Computed values

When Mg₂AuTaO₆ in P2₁/m, No. 11 (gap: HSE06, wavelength: 589, thickness: 500) is calculated with r²SCAN with independent particles and HSE06's gap, at long wavelengths, the long-wave refractive index by independent particles is 2.21 and the long-wave birefringence by independent particles is 0.239.
When Zn2AuF5 in Cmcm (gap: own, wavelength: 589, thickness: 500) is calculated with r²SCAN with independent particles and r²SCAN0's gap, at long wavelengths, the long-wave refractive index by independent particles is 1.63 and the long-wave birefringence by independent particles is 0.007.
We ran r²SCAN+U with independent particles and HSE06's gap, at long wavelengths on Magnéli phase V₄O₇ (gap: HSE06, wavelength: 589, thickness: 100) and found that its long-wave refractive index by independent particles is 2.78 and its long-wave birefringence by independent particles is 0.481.
We ran r²SCAN with independent particles and r²SCANh's gap, at long wavelengths on TiGe₂O₆ in P4₂/mnm, No. 136 (gap: own, wavelength: 589, thickness: 500) and found that its long-wave refractive index by independent particles is 2.131 and its long-wave birefringence by independent particles is 0.142.
We ran r²SCAN with independent particles and HSEsol's gap, at long wavelengths on MgZn₄Te₅ in I4̄, No. 82 (gap: own, wavelength: 1550, thickness: 500) and found that its long-wave refractive index by independent particles is 2.649 and its long-wave birefringence by independent particles is 0.001.
Experimentally, Bi2O2(TeO3) (Aem2) has a refractive index of 2.36 (smirnite, at 589 nm, middle principal value). We ran r²SCAN with independent particles and HSE06's gap, at long wavelengths on smirnite (Bi₂O₂(TeO₃)) (gap: HSE06, wavelength: 589, thickness: 500) and found that its long-wave refractive index by independent particles is 2.207 and its long-wave birefringence by independent particles is 0.051.
When TiV₂O₄ in Fd3̄m, No. 227 (gap: HSE06, wavelength: 589, thickness: 30) is calculated with r²SCAN+U with independent particles and HSE06's gap, at long wavelengths, the long-wave refractive index by independent particles is 2.48 and the long-wave birefringence by independent particles is 0.011.
When SrV₂O₅ in Pmmn, No. 59 (gap: own, wavelength: 633, thickness: 200) is calculated with r²SCAN+U with independent particles and r²SCAN+U's gap, at long wavelengths, the long-wave refractive index by independent particles is 2.13 and the long-wave birefringence by independent particles is 0.149.
Measurements on CaGa2O4 (phase not stated) find a refractive index of 1.751 (at 589 nm, least principal value). We ran r²SCAN with independent particles and HSE06's gap, at long wavelengths on calcium-ferrite-type CaGa2O4 in Pnma (gap: HSE06, wavelength: 589, thickness: 500) and found that its long-wave refractive index by independent particles is 1.909 and its long-wave birefringence by independent particles is 0.025.
When NaLuO₂ in R3̄m, No. 166 (gap: own, wavelength: 589, thickness: 500) is calculated with r²SCAN with independent particles and r²SCANh's gap, at long wavelengths, the long-wave refractive index by independent particles is 1.84 and the long-wave birefringence by independent particles is 0.091.
We ran r²SCAN with independent particles and HSEsol's gap, at long wavelengths on Tl2CdSnTe4 in I-42m (gap: own, wavelength: 589, thickness: 500) and found that its long-wave refractive index by independent particles is 3.45 and its long-wave birefringence by independent particles is 0.156.
When Sr₃V₅O₁₂ in Ia3̄d, No. 230 (gap: own, wavelength: 700, thickness: 500) is calculated with r²SCAN+U with independent particles and r²SCAN+U's gap, at long wavelengths, the long-wave refractive index by independent particles is 3.10 and the long-wave birefringence by independent particles is 0.834.
We ran r²SCAN+U with independent particles and HSE06's gap, at long wavelengths on CuFeO₃ in C2/m, No. 12 (gap: HSE06, wavelength: 193, thickness: 500) and found that its long-wave refractive index by independent particles is 3.03 and its long-wave birefringence by independent particles is 0.892.
When BiCuP₂Te₆ in R3̄, No. 148 (gap: HSE06, wavelength: 589, thickness: 500) is calculated with r²SCAN+rVV10 with independent particles and HSE06's gap, at long wavelengths, the long-wave refractive index by independent particles is 3.779 and the long-wave birefringence by independent particles is 0.628.
When Ag₂HgO₂ in P4₃2₁2, No. 96 (gap: HSE06, wavelength: 1550, thickness: 500) is calculated with r²SCAN with independent particles and HSE06's gap, at long wavelengths, the long-wave refractive index by independent particles is 2.56 and the long-wave birefringence by independent particles is 0.181.
We ran r²SCAN with independent particles and HSE06's gap, at long wavelengths on Tl₂SeBr₄ in I4/mmm, No. 139 (gap: HSE06, wavelength: 589, thickness: 500) and found that its long-wave refractive index by independent particles is 2.25 and its long-wave birefringence by independent particles is 0.412.